| Crystal | Space group | System | Functional | γ_surf [J m⁻²] |
|---|---|---|---|---|
| GaSbSn2 | P3m1 | (11-20) facet | r2SCAN+rVV10 | 0.6 |